Simulation summary

AlCd₂LiS₄ (space group I4̄2m) by HSEsol → energy above competing phases 3 meV/atom
Mn(NH2)2 (space group Ibam) by DFT-r2SCAN → density 2.14 g/cm³, energy above competing phases 34 meV/atom, cohesive energy 3.53 eV/atom